{"compound": "a-InGaO (In:Ga = 1:1)", "system": "O atom (bonded to 3 Ga; 2.48 Å from the defect) at an O vacancy holding two H (charge +2; as one H on metal and a hydroxyl; the missing O was bonded to 2 In and 2 Ga; nearest metals Ga at 2.0 Å, In at 2.3 Å, Ga at 2.3 Å, In at 3.0 Å and In at 3.3 Å)", "method": "HSE06 on r2SCAN geometries", "remark": "such values missed their lab check; a learned potential made the glass", "electric quadrupole coupling constant C_Q of the O-17 nucleus [MHz]": 6.13}
{"compound": "a single Fe adatom at an A step (with a square microfacet) of Pd(111)", "method": "RPBE", "remark": "the same calculation in r2SCAN+rVV10 missed its lab check on barriers; the adatom is metastable, as it's lower once it enters or rearranges the surface; the slab's magnetism may be an artefact", "Ea for hopping on the upper terrace [eV]": 0.114, "migration barrier along the step bottom, by hopping [eV]": 0.563, "barrier for adatom descent by rolling over the step edge, from the upper-edge site [eV]": 0.636, "step-edge (Ehrlich–Schwoebel) barrier for interlayer hopping, descent saddle minus terrace saddle [eV]": 0.631, "energy barrier for an adatom at the upper step edge to descend by exchange with a step-edge atom [eV]": 0.050, "Ehrlich–Schwoebel barrier for exchange (step-descent saddle energy minus terrace saddle energy) [eV]": 0.046}
{"compound": "amorphous In-Ga oxide (In:Ga = 1:5)", "system": "O atom (bonded to 2 In and 1 Ga; 2.96 Å from the defect) at an O vacancy (charge +2; the missing O was bonded to 3 Ga; nearest metals Ga at 2.1 Å, Ga at 2.5 Å, Ga at 2.8 Å, Ga at 3.1 Å and Ga at 3.2 Å)", "method": "LAK on r2SCAN geometries", "remark": "such values missed their lab check; a learned potential made the glass; the sign means little, as η is near 1", "electric quadrupole coupling constant C_Q of the O-17 nucleus [MHz]": -4.32}
{"compound": "a-GaZnO (Ga:Zn = 1:2)", "system": "Ga atom (neighbours O at 1.90, 1.91, 1.97 and 2.08 Å; H at 1.59 Å; nearest metal Ga at 2.90 Å; 1.59 Å from the defect) at an O vacancy holding two H (charge +2; as one H on metal and a hydroxyl; the missing O was bonded to 2 Ga and 1 Zn; nearest metals Ga at 1.9 Å, Ga at 1.9 Å, Ga at 2.9 Å, Zn at 3.0 Å and Zn at 3.3 Å)", "method": "HSE06 ΔSCF on r2SCAN geometries", "remark": "not checked against measurements; a learned potential made the glass; without the cell's charged background, about 0.2 eV higher per unit of positive charge", "Ga 2p core-level binding energy shift relative to the Ga average in the defect-free film [eV]": 0.09}
{"compound": "sphalerite (zinc sulfide)", "system": "C interstitial defect", "method": "r2SCAN with HSE06 band edges", "remark": "a lower state may be missing; a charge may not be stable; the host's gap may be too narrow", "(+2/+1) thermodynamic transition level above the valence band edge [eV]": 0.54, "(+2/+1) thermodynamic transition level below the conduction band edge [eV]": 2.84}
{"compound": "bare hexagonal La2O3(0001)", "system": "ordered monolayer of the amine C12H27N (R-NH2 → RNH2*, R = dodecyl), 2.99 molecules per nm², 2 per cell", "method": "BEEF-vdW on rev-vdW-DF2 geometries", "remark": "this kind of calculation missed its lab check; such changes were mostly too negative", "ΔΦ (vacuum level shift, no band bending) [eV]": -1.14}
{"compound": "triniobium aluminide", "space_group": "Pm-3n, #223", "system": "freestanding 0.49 nm (111) film, atomic layers: 7, termination: Al on both faces", "method": "RPBE on rescaled r2SCAN geometries", "remark": "not checked against measurements", "energy per atom relative to the bulk crystal at 0 K (excess atoms referenced to Al metal) [eV/atom]": 0.808, "surface energy per nominal area at 0 K (excess atoms referenced to Al metal) [J/m²]": 1.77}
{"compound": "a-HfO2 on monolayer MoS2", "system": "O atom (bonded to 2 Hf at 2.15 to 2.22 Å with an angle of 96°; 0.0 Å from the defect's centre; 1.2 Å into the amorphous HfO2 from the interface) at an O dangling bond (backed by two Hf) (charge 0; spin moment 1 μB; 1.2 Å into the amorphous HfO2 from the interface) in a stack", "method": "HSE06 on HSE06+D3(BJ) geometries", "remark": "one small model of the interface", "ground-state O partial charge from intrinsic atomic orbitals [e]": -0.50}
{"compound": "hydroxylated α-Al2O3(0001), with 15.3 bridging OH per nm²", "system": "C atom (in C10H24N3W; bonded to 3 H and C; one of 6 alike) of the adsorbed product of the step O-H* + W(NtBu)2(NMe2)2 → O-W(NtBu)2(NMe2)* + HNMe2, coverage 0.73 per nm²", "method": "PBEsol ΔSCF on r2SCAN+rVV10 geometries", "remark": "its lab check passed, but had no case like this; the product may have lower forms", "EB(C 1s) (adsorbate-free surface E_vac = 0, calibrated to one experimental line) [eV]": 288.58}
{"compound": "P63mc 4H-SiC with 2.78% O occupancy of the C sublattice (1.3×10²¹ cm⁻³)", "system": "neutral dopant in a periodic supercell, quasi-cubic site with 4 Si neighbors, undoped r2SCAN lattice parameters, Cs site symmetry, without SOC", "method": "TASK on r2SCAN geometries", "remark": "not checked against measurements; another form is close in energy, and other methods may prefer it", "calculated mean in-gap impurity-band position ⟨EIB⟩ − E_VBM [eV]": 1.32, "calculated lower edge of the in-gap impurity band relative to the VBM [eV]": 1.10, "calculated upper edge of the in-gap impurity band relative to the VBM [eV]": 1.48, "fractional occupation of the impurity band in the band gap [%]": 100, "weight of the in-gap impurity states on the O site [%]": 18, "weight of the in-gap impurity band on the neighbors of O [%]": 38}
{"compound": "t-HfO2:La (P42/nmc) with 6.25% La on the cation sublattice and 1.56% charge-compensating V_O on the O sublattice", "system": "epitaxially strained to the (111) plane of the polar phase at +3% biaxial strain, in its own lowest-energy orientation, single Hf30La2O63 SQS", "method": "PBEsol", "remark": "not checked against measurements; the tetragonal cell is distorted, and is tetragonal only on average", "⟨ε∞⟩": 5.02}
{"compound": "β-Si3N4(0001) with surface densities of 6.0 nm⁻² for NH2 and 6.0 nm⁻² for NH", "system": "band of the symmetric Hf-O stretch of O bonded to C and Hf (one mode per cell) at the reacting site after the step N-H* + Hf(OMe)4 → N-Hf(OMe)3* + MeOH, supercell cross-section 1.5 nm²", "method": "r2SCAN+rVV10", "remark": "the product may have lower forms; less sure, as it couples to atoms that were held", "relative contribution of the named vibration to the band [%]": 66}
{"compound": "amorphous Ga-Zn oxide (Ga:Zn = 5:1)", "system": "Zn atom (bonded to 4 O; 3.53 Å from the defect) at an O vacancy (charge 0; the missing O was bonded to 3 Ga; nearest metals Ga at 1.6 Å, Ga at 1.7 Å, Ga at 2.3 Å, Ga at 3.2 Å and Ga at 3.3 Å)", "method": "HSE06 on r2SCAN geometries", "remark": "such values missed their lab check; a learned potential made the glass; includes a lasting rearrangement of the glass", "⁶⁷Zn quadrupole coupling C_Q (eQV_zz/h) [MHz]": -25.0}
{"compound": "GB diffusion of Ta in the Σ5 (210)[001] symmetric tilt GB of fcc Cu", "method": "RPBE", "remark": "the same calculation in r2SCAN missed its lab check", "activation energy for diffusion along [1-20] (including any defect formation energy) [eV]": 1.52}
{"compound": "reaction SiI* + H* → HI* + Si* on Si-terminated NiSi2(111) precovered with 15.6 Si per nm²", "system": "cell cross-section 1.15 nm^2", "method": "RPBE//rev-vdW-DF2", "remark": "an adsorbed state may be short-lived; the surface itself rearranges; no saddle, and the path may rise further", "ΔE from the separately adsorbed products to the top of the proposed path [eV]": 0.28}
{"compound": "alpha-quartz silica", "system": "complex formed by a Zr-on-Si substitution and a S-on-O substitution, M_tot = 1 μ_B at q = +1, M_tot = 0 μ_B at q = 0", "method": "r²SCAN", "remark": "it has rearranged away from the named sites; this method missed its lab check", "(+1/0) thermodynamic transition level above the valence band edge [eV]": 1.42, "(+1/0) thermodynamic transition level below the conduction band edge [eV]": 5.18}